First-principles data

Q: What does mTASK give for ScSeS [P$\bar{1}$, triclinic]?
A: The m$_{e}$* is 0.38 m_e.

Q: What does DFT (PBEsol) give for CaSO [Imm2, orthorhombic]?
A: The m$_{e}$* is 0.47 m_e.

Q: What does DFT (PBEsol) give for HfWO5 [C2/m] (Cm order with 86% unlike pairs) (remark: doubtful)?
A: The m$_{e}$* is 0.47 m_e.

Task: estimate the DFT (r2SCAN) result for SrCuSF [P4/nmm] (-1.2% uniaxial strain along [001]).
Answer: m$_{e}$* 0.35 m_e

Q: What does MS-PBEl give for Lu2Cu2SrPbS6 [Amm2] (remark: doubtful)?
A: The m$_{e}$* is 0.68 m_e.

Experiment gives unstrained Bi2Se3 (trigonal, R-3m) an electron mass of 0.15 m_e (density-of-states).
Task: estimate the DFT (r2SCAN) result for orthorhombic Bi2Se3 [Pnma] (+1.5% uniaxial strain along [010], other dimensions held).
Answer: m$_{e}$* 0.32 m_e

Task: estimate the rev-vdW-DF2 result for Mo$_{4}$SSe$_{3}$Te$_{4}$ [Cm, monoclinic].
Answer: m$_{e}$* 0.59 m_e

Q: What does rev-vdW-DF2 give for TlInCl6 [C2] (-3.6% biaxial strain in the (001) plane, other dimensions held)?
A: The m$_{e}$* is 0.61 m_e.

Q: What does DFT (PBEsol) give for InSc$_{3}$N$_{4}$ [R3m, rhombohedral]?
A: The m$_{e}$* is 0.31 m_e.

Task: estimate the TASK result for Ge$_{2}$CdS$_{2}$Te [P$\bar{3}$m1, trigonal].
Answer: m$_{e}$* 0.17 m_e

Task: estimate the r²SCAN+SOC result for CBr$_{3}$F$_{3}$Si [C2/m, monoclinic] (at the lattice parameters of CCl$_{3}$F$_{3}$Si).
Answer: m$_{e}$* 1.37 m_e

Task: estimate the GLLB-SC result for BaSr3SeTe3 [Amm2] (-1% biaxial strain in the (010) plane) (remark: doubtful).
Answer: m$_{e}$* 0.39 m_e

Q: What does WC give for Y2LuScS6 [C2/m]?
A: The m$_{e}$* is 0.58 m_e.

Task: estimate the hybrid DFT (HSE06) result for Mg2V2O7 [P-1] (+1% uniaxial strain along [010], other dimensions held) (remark: doubtful).
Answer: m$_{e}$* 3.97 m_e

Q: What does MS0 give for GaAl4BP6 [Cm]?
A: The m$_{e}$* is 0.39 m_e.

Q: What does DFT (PBEsol) give for LiLuS$_{2}$ [R$\bar{3}$m, rhombohedral] ((0001) in-plane biaxial strain of -3%)?
A: The m$_{e}$* is 0.38 m_e.

Task: estimate the HSE06+D3 result for C$_{4}$H$_{12}$Br$_{4}$FeAs [F$\bar{4}$3m, cubic] ([001], [110] shear strain component = +3%) (remark: doubtful: the result may have an error that comes from the set-up or the analysis).
Answer: m$_{e}$* 3.41 m_e

Q: What does DFT (LDA) give for 3R-CuAlO$_{2}$ (-2% uniaxial deformation along [0001])?
A: The m$_{e}$* is 0.78 m_e.

Q: What does DFT (PBEsol) give for Ba$_{2}$BiAsO$_{2}$Te$_{3}$ [Cm, monoclinic] (remark: doubtful)?
A: The m$_{e}$* is 0.22 m_e.

Q: What does vdW-DF give for Na2HgGeS4 [I-42m]?
A: The m$_{e}$* is 0.22 m_e.

Q: What does PBEsol+D3(BJ) give for BeZn$_{4}$Se$_{5}$ [I$\bar{4}$, tetragonal] (at the lattice parameters of BeCd$_{4}$Se$_{5}$)?
A: The m$_{e}$* is 0.09 m_e.

Task: estimate the hybrid DFT (HSE06) result for wurtzite MgTe [P63mc] (-3% uniaxial strain along [11-20]).
Answer: m$_{e}$* 0.18 m_e

Q: What does DFT (PBEsol) give for AgAlGeO$_{4}$ [C2, monoclinic]?
A: The m$_{e}$* is 0.39 m_e.

Q: What does DFT (PBEsol) give for Pb4MnSe2Te3 [I4mm] (remark: not the ground state; doubtful: the gap is so narrow that the bands may be inverted)?
A: The m$_{e}$* is 0.22 m_e.